Compound, Symmetry, System, Theory, Remark, Result
Ta8Zn, I4/mmm, -, DFT (PBEsol), -, DOS within ~0.4 eV of EF 0.931 states/eV per atom
BaPtAl₂, "R3m, rhombohedral", -, r2SCAN+SOC, -, DOS within ~0.4 eV of EF 0.644 states/eV per atom
Mg₅PdZn₂, "Fmmm, orthorhombic", "Ni_Pd defect, 1 in every 4 substituted", rev-vdW-DF2, -, DOS within ~0.4 eV of EF 0.333 states/eV per atom
Ti₂CO, "P4/mmm, tetragonal", -, MACE-MPA-0 (machine-learned potential), -, Debye temperature from elastic constants 875.3 K
CrFe₈Ge₃, "P1̄, triclinic", intermediate pair, DFT (PBEsol), "doubtful: the cell, or its vacuum, may be too small for this result", pair binding energy (negative = bound) -0.114 eV
Pt₂AuAg₃, "P3̄m1, trigonal", -, EAM (force field), -, softest optical mode frequency at q = 0 (negative if unstable) 54.91 cm-1
MnRuFeAl, "R3m, rhombohedral", "Ru_Mn⁰ defect, pure-element reservoirs, 32-atom supercell", HSE06 hybrid DFT, doubtful: it includes the strain energy of another functional's geometry, formation enthalpy 0.17 eV
RhPt₅Pd₄(101), "P4/mmm, tetragonal", 10.9 Å thick film, HSE06 hybrid DFT, -, E_vac − EF 4.96 eV
Sr₂ZnTe₂F₂, "P4̄m2, tetragonal", "Br_F defect (site 2 of 2), 1 in every 8 substituted", DFT (PBEsol), -, substitutional energy 3.82 eV
CuInO₃, "R3m, rhombohedral", "F_O defect (site 3 of 3), 1 in every 21 substituted", r2SCAN+D3(BJ), doubtful: it includes the strain energy of another functional's geometry, substitutional energy -1.34 eV
diiron phosphide(001), "Pnma, orthorhombic", 12.9 Å thick film, r2SCAN meta-GGA, -, DOS within ~0.2 eV of EF 0.655 states/eV per atom; spin polarization near the Fermi level -33.47 %; maximum spin magnetic moment on a single atom 2.701 μB
MoReSn2S8, P-6m2, "Al substituting for Sn, 12.5% Al", r2SCAN+D3(BJ), -, lattice parameter a 3.372 Å; c-axis lattice parameter 24.11 Å; average distance from the dopant site to its 6 nearest neighbors 2.440 Å; lattice volume change on a per-atom basis -1.708 %
Cs₂PtF₄Cl₂(100), "I4/mmm, tetragonal", 7.0 Å thick film, HSE06 hybrid DFT, -, ionization potential 7.84 eV
AgBiSBr₂, "Cmcm, orthorhombic", "Bi_Ag⁰ defect, pure-element reservoirs, 30-atom supercell", DFT-LDA, doubtful: it includes the strain energy of another functional's geometry, formation enthalpy 0.63 eV
CaNi2SiAs, I4mm, "(100) surface, 6.0 Å film", PBEsol+DMFT, -, maximum long-time d-shell magnetic moment in the paramagnetic phase 0.109 μB; instantaneous d-shell moment (maximum over sites) 0.973 μB; ratio of the quasiparticle effective mass to the band mass 1.205
PdAuIn₂(110), "Fm3̄m, cubic", 9.4 Å thick film, r2SCAN meta-GGA, -, average nearest-neighbor distance 2.825 Å; vertical distance between the film's topmost and bottommost nuclei 7.550 Å; shortest interatomic distance 2.728 Å
Rh₃S₈, "R3̄, rhombohedral", -, HSE06 hybrid DFT, -, DOS within ~0.4 eV of EF 0.258 states/eV per atom
PbSnTe2, Pmma, "neutral Pb-on-Te antisite (next to 4 Pb and 2 Sn), 32-atom cell, from the pure elements", DFT (PBEsol), -, formation enthalpy 1.52 eV
CoNiIr₂, "P4/mmm, tetragonal", -, r2SCAN meta-GGA, -, magnetic moment per atom 0.97 μ_B/atom
TiCr2, Fd-3m, "Mn substituting for Cr, 1 in 16", r2SCAN+rVV10, -, DOS within ~0.4 eV of EF 0.578 states/eV per atom
TiAu₈, "I4/mmm, tetragonal", "V_Au⁰ defect (next to 10 Au and 2 Ti), 27-atom simulation cell, Au-rich chemical potentials", SOGGA11, doubtful: it includes the strain energy of another functional's geometry, formation enthalpy 0.85 eV
BaSbAsP, "Cm, monoclinic", -, SOGGA11, -, mixing enthalpy with respect to C2/m BaAs₂P and C2/m BaSb₂P 12.07 meV atom⁻¹
Gd₂GeO₅, "P2₁/c, monoclinic", "Ta_Ge defect, 1 in every 4 substituted", HSE06 hybrid DFT, doubtful, total spin moment per cell 55.5 μB; maximum spin magnetic moment on a single atom 6.847 μB
Ba₂SeTe(112̄0), "R3̄m, rhombohedral", 4.8 Å thick film, HSE06 hybrid DFT, -, ionization potential 4.83 eV
Ca₂CuZn₄Si₃, "C222, orthorhombic", "Sn_Si defect (4-fold site), 1 in every 9 substituted", DFT (PBEsol), -, substitutional energy -0.08 eV
Mg₂SeTe, "R3m, rhombohedral", -, r2SCAN meta-GGA, -, formation energy -1.24 eV atom⁻¹
AgNiO2, C2/c, "(001) surface, 9.9 Å film", DFT-LDA, -, DOS within ~0.2 eV of EF 0.463 states/eV per atom; spin polarization near the Fermi level 20.46 %; maximum spin magnetic moment on a single atom 0.664 μB
NbRhAs2, Pnma, "Ni substituting for Rh, 1 in 8", DFT (PBEsol), -, DOS within ~0.4 eV of EF 0.438 states/eV per atom
Pd₆Cu₂Ge(100), "C2/m, monoclinic", 8.0 Å thick film, r2SCAN meta-GGA, -, γ_surf 1.63 J m-2
Ni₂AsSe₂, "P6₃/mmc, hexagonal", "sheet, 4-layer stack", r2SCAN+D3(BJ), -, DOS within ~0.2 eV of EF 0.468 states/eV per atom
purple plague (AuAl2), Fm-3m, "Ru substituting for Au, 1 in 8", r2SCAN meta-GGA, -, lattice parameter a 5.999 Å; average distance from the dopant site to its 8 nearest neighbors 2.495 Å; lattice volume change on a per-atom basis -0.428 %
Rb2CdNiF6, Fm-3m, "neutral Cu interstitial, 30-atom cell", HSE06 hybrid DFT, not the ground state, calculated largest energy gap near the Fermi level 1.347 eV; calculated energy separation between the highest filled and lowest empty states 1.217 eV; total spin moment per cell 5 μB; maximum spin magnetic moment on a single atom 1.775 μB